## Sc3Os2Au in P4/mmm, #123
HSE06 results
density of states within about 0.4 eV of the Fermi energy: 0.311 states/eV per atom
Γ-point frequency of the computational cell's topmost phonon branch: 338.6 cm^-1

## B5P3Sb2 in R3m, #160, biaxially strained by +1% in the (0001) plane
r²SCAN results
unit cell dimension a: 3.456 Å
c lattice constant: 41.88 Å
density ρ: 4.490 g/cc
average nearest-neighbour interatomic distance: 2.031 Å
minimum first-shell coordination distance d_min of Sb: 2.168 Å
maximum first-shell Sb–neighbour separation r_max: 2.293 Å

## Pb6MgSe7 in I4/mmm
SevenNet-0 (machine-learned potential) results
isotropic shear modulus μ (Hill approximation): 20.01 GPa
Hill Young's modulus EH: 51.46 GPa
elastic constant C11: 68.63 GPa
elastic constant C12: 44.21 GPa
elastic constant C13: 10.41 GPa
elastic constant C33: 93.59 GPa

## MgLu3C in Pm-3m, #221
r²SCAN results
density ρ: 8.241 g/cc
average nearest-neighbour interatomic distance: 2.618 Å
unit cell dimension a: 4.836 Å
mean distance between the lutetium site and the 2 closest atoms: 2.418 Å

## CdBe2S2Se in Imm2, #44
PET-OMAD-S (machine-learned potential) results
volume per atom: 17.9 Å³ per atom

## Sr2PbO4 (strontium orthoplumbate) in I4/mmm, #139
LDA results
directionally averaged hole effective mass (harmonic mean): 1.391 m0

## NiPt3 in Pmmm, #47
r²SCAN results
volume per atom: 14.3 Å³ per atom

## YIrAl in P-62m, #189
vdW-DF-C09 results
volume per atom: 18.8 Å³ per atom

## FeCoNiPt in Pmmm, #47
HSE12s results
theoretical VBM–CBM gap: 0.00 eV

## AuPS2 in Cm
HSE06+D3(BJ) results
theoretical VBM–CBM gap: 1.01 eV

## ordered NaLiS0.5Se0.5 in P4mm, #99
PBEsol results
low-frequency dielectric constant: 10.0

## CdAs2 (cadmium diarsenide) in Pna21, #33
PET-OMAD-S (machine-learned potential) results
volume per atom: 27.1 Å³ per atom

## Cu2HgSnS2Se2 in C2
SevenNet-l3i5 (machine-learned potential) results
volume per atom: 23.7 Å³ per atom

## ordered Cs0.25Rb0.75CaAs0.5Sb0.5 in I4mm, #107
vdW-DF2 results
ΔHf: -0.93 eV atom⁻¹

## CuAl7 in C2/m
r²SCAN results
electron-phonon resistivity at 300 K: 5.2 micro-ohm cm

## pyrite-type silicon diphosphide in Pa-3, #205
r2SCAN-L results
density of states within about 0.4 eV of the Fermi energy: 0.112 states/eV per atom